We ran r2SCAN meta-GGA on 6.25 cat.% Y + 3.12 cat.% Ce co-doped tetragonal HfO2 (P42/nmc) with compensating O vacancies on 1.56% of O sites (fully relaxed Hf29Y2CeO63 supercell, one special quasi-random structure) (remark: not checked against measurements; the tetragonal cell is distorted, and is tetragonal only on average) and found that its mean optical permittivity is 4.73. We ran DFT-LDA on 12.5 cat.% La + 6.25 cat.% Ti co-doped tetragonal Hf0.5Zr0.5O2 (P42/nmc) with compensating O vacancies on 3.12% of O sites (fully relaxed Hf13Zr13La4Ti2O62 supercell, one special quasi-random structure) (remark: not checked against measurements; the tetragonal cell is distorted, and is tetragonal only on average) and found that its mean optical permittivity is 5.36. We ran r2SCAN meta-GGA on (Ga, P) co-doped monoclinic Hf0.5Zr0.5O2 (P21/c) with 3.12% Ga and 3.12% P on the cation sites (fully relaxed Hf15Zr15GaPO64 supercell, one special quasi-random structure) (remark: not checked against measurements) and found that its mean optical permittivity is 4.61. When orthorhombic Pca2_1 HfO2 with La and Si on 12.5% and 6.25% of the cation sites and compensating V_O on 3.12% of the O sites (fully relaxed Hf26La4Si2O62 supercell, one special quasi-random structure) is calculated with DFT-LDA (remark: not checked against measurements), the mean optical permittivity is 4.97. When (Y, Mo)-codoped t-Hf0.5Zr0.5O2 (P42/nmc) with dopants on 12.5% and 6.25% of cation sites, respectively (fully relaxed Hf13Zr13Y4Mo2O64 supercell, one special quasi-random structure) is calculated with DFT (PBEsol) (remark: not checked against measurements; the tetragonal cell is distorted, and is tetragonal only on average), the mean optical permittivity is 5.41. We ran r²SCAN+rVV10 on (Ca, Ta)-codoped t-Hf0.5Zr0.5O2 (P42/nmc) with dopants on 3.12% and 6.25% of cation sites, respectively (fully relaxed Zr15Hf14Ta2CaO64 supercell, one special quasi-random structure) (remark: not checked against measurements; the tetragonal cell is distorted, and is tetragonal only on average) and found that its mean optical permittivity is 4.95. We ran DFT (PBEsol) on La,Mo-codoped polar orthorhombic ZrO2 (Pca2₁) with 12.5% La and 6.25% Mo on the cation sites (fully relaxed Zr26La4Mo2O64 supercell, one special quasi-random structure) (remark: not checked against measurements) and found that its mean optical permittivity is 5.62. When Hf0.25Zr0.75O2:Mg (3.12 cat%) in the monoclinic P21/c phase with compensating V_O on 1.56% of sites (fully relaxed Zr24Hf7MgO63 supercell, one special quasi-random structure) is calculated with r2SCAN meta-GGA (remark: not checked against measurements), the mean optical permittivity is 4.71.